Simulation summary

HSE06 hybrid DFT run on low quartz (SiO2), interstitial copper, charge 0, spin 1/2, about C2 symmetry, nucleus: O with 2 Si at 1.60 to 1.64 Å, 3.56 Å from the atom with the most spin, mean of 2 alike (remark: this charge is never the stable one) finished: smallest-magnitude principal value of the ¹⁷O hyperfine tensor = -8.45 MHz, ¹⁷O A-tensor eigenvalue of intermediate magnitude = -8.56 MHz, ¹⁷O principal hyperfine coupling constant (largest in magnitude) = -13.4 MHz, core contribution to the ¹⁷O Fermi contact term = 0.90 MHz
HSE06 hybrid DFT run on monoclinic HfO2, complex of hafnium-site magnesium and a missing oxygen atom, charge +1, spin 1/2, on the O site with 3 Hf at a mean 2.08 Å, about C1 symmetry, nucleus: O with 3 Hf at 2.04 to 2.17 Å, 2.58 Å from the atom with the most spin (remark: this charge is never the stable one) finished: smallest-magnitude principal value of the ¹⁷O hyperfine tensor = -4.00 MHz, ¹⁷O A-tensor eigenvalue of intermediate magnitude = -4.43 MHz, ¹⁷O principal hyperfine coupling constant (largest in magnitude) = -42.0 MHz, core contribution to the ¹⁷O Fermi contact term = 10.5 MHz